First-principles data

| Crystal | System | Method | Remark | Ionic polarization from formal charges [μC/cm²] |
|---|---|---|---|---|
| rutile (001) TiO2/SiO2 SL | 3/1 periodicity in cation planes, stress-free lattice of Amm2 symmetry, a ≤ b taken along the ideal rutile axes | DFT-LDA | not checked against measurements; the cell is polar, so this may be a frozen ferroelectric's response; undoped rutile TiO2 comes out much too soft | 20.3 |
| rutile (101) TiO2/SnO2 SL | repeated bilayer of 1 and 1 cation planes, free of stress, Pc, expressed in the ideal rutile basis | GGA-PBEsol | not checked against measurements; the cell is polar, so this may be a frozen ferroelectric's response; undoped rutile TiO2 comes out much too soft | 13.5 |
| perovskite phase of SrTiO3 | (001) film clamped to the lattice of SrRuO3, space group Cc, pseudocubic axes a ≤ b | GGA-PBEsol | not checked against measurements; functionals disagree on how polar it is; the cell is polar, so this may be a frozen ferroelectric's response; its symmetry isn't settled; omits the quantum motion that keeps real SrTiO3 non-polar | 14.2 |
| (Mg + W)-doped rutile TiO2 (8-f.u. cell, Ti sites substituted with 1 Mg and 1 W) | energetically most favorable arrangement found, stress-free (P1), referred to the ideal rutile cell with a ≤ b | r2SCAN+rVV10 | not checked against measurements; the cell is polar, so this may be a frozen ferroelectric's response; undoped rutile TiO2 comes out much too soft; includes local shifts around the defects | 10.9 |
| rutile TiO2 | (100) film strained 25% of the way to the lattice of WO2, space group Pnnm, the ideal rutile cell's axes | r2SCAN+rVV10 | not checked against measurements; undoped rutile TiO2 comes out much too soft | 0.0 |
| perovskite SrHfO3 with 2 Nb substituting for Hf and 1 Sr vacancy per 8 formula units | lowest-energy config. found, stress = 0, SG P1, pseudocubic a ≤ b ≤ c | DFT-LDA | not checked against measurements; the cell is polar, so this may be a frozen ferroelectric's response; includes local shifts around the defects | 4.3 |
| rutile-phase TiO2 containing 1 La and 1 V in place of Ti atoms per 8 formula units | energetically most favorable arrangement found, stress-free (P1), referred to the ideal rutile cell with a ≤ b | DFT-LDA | not checked against measurements; the rutile cell is partly reconstructed; the cell is polar, so this may be a frozen ferroelectric's response; undoped rutile TiO2 comes out much too soft; includes local shifts around the defects | 16.2 |
| TiO2 (rutile) | (110) film strained 50% of the way to the lattice of SnO2, space group Ima2, the ideal rutile cell's axes a ≤ b | DFT-LDA | not checked against measurements; the cell is polar, so this may be a frozen ferroelectric's response; its symmetry isn't settled; undoped rutile TiO2 comes out much too soft | 33.1 |
| rutile TiO2 supercell (8 formula units) with 1 Zr substituting for Ti | C2 phase, (001) thin film with -2% in-plane biaxial strain, axes as in undistorted rutile, a ≤ b | DFT-LDA | not checked against measurements; functionals disagree on whether it's polar; the cell is polar, so this may be a frozen ferroelectric's response; undoped rutile TiO2 comes out much too soft; includes local shifts around the defects | 4.2 |
| rutile TiO2 with 1 Y for Ti and 1 interstitial H in 8 formula units | lowest arrangement found, stress-free, space group P1, the ideal rutile cell's axes a ≤ b | GGA-PBEsol | not checked against measurements; the cell is polar, so this may be a frozen ferroelectric's response; undoped rutile TiO2 comes out much too soft; includes local shifts around the defects | 17.4 |
| perovskite CaTiO3 with 1 V_Ti + 2 V_O per 8 f.u. | lowest-energy config. found, stress = 0, SG P1, pseudocubic a ≤ b ≤ c | GGA-PBEsol | not checked against measurements; the cell is polar, so this may be a frozen ferroelectric's response; includes local shifts around the defects | 12.2 |
| La/Sc co-substituted Sr2TiO4 (Ruddlesden-Popper phase, 1 La replacing Sr and 1 Sc replacing Ti in 4 f.u.) | lowest arrangement found, stress-free, space group P1, the ideal Ruddlesden-Popper cell's axes a ≤ b | r2SCAN+rVV10 | not checked against measurements; the cell is polar, so this may be a frozen ferroelectric's response; includes local shifts around the defects | 3.9 |
| Ruddlesden-Popper Sr5Ti4O13 | (001) film at +1% biaxial strain, space group Cmc21, the ideal Ruddlesden-Popper cell's axes a ≤ b | r2SCAN+rVV10 | not checked against measurements; functionals disagree on how polar it is; the cell is polar, so this may be a frozen ferroelectric's response; its symmetry isn't settled | 9.5 |
| perovskite phase of SrTiO3 | (001) layer strained to match the LaNiO3 lattice in plane, I4cm symmetry, referred to pseudocubic axes a ≤ b | r2SCAN+rVV10 | not checked against measurements; the cell is polar, so this may be a frozen ferroelectric's response; omits the quantum motion that keeps real SrTiO3 non-polar | 17.2 |
| anatase TiO2 with 1 Ba for Ti and 1 O vacancy in 8 formula units | lowest arrangement found, stress-free, space group Cm, the ideal anatase cell's axes a ≤ b | DFT-LDA | not checked against measurements; the anatase cell is probably only metastable; the anatase cell is partly reconstructed; an anion lies between two sites, so this means little; functionals give different space groups; the cell is polar, so this may be a frozen ferroelectric's response; includes local shifts around the defects | 45.0 |
| perovskite SrTiO3 with 2 substitutional N_O and 1 V_O in 8 formula units | lowest-energy config. found, stress = 0, SG P1, pseudocubic a ≤ b ≤ c | DFT-LDA | not checked against measurements; functionals disagree on whether it's polar; the cell is polar, so this may be a frozen ferroelectric's response; omits the quantum motion that keeps real SrTiO3 non-polar; includes local shifts around the defects | 5.5 |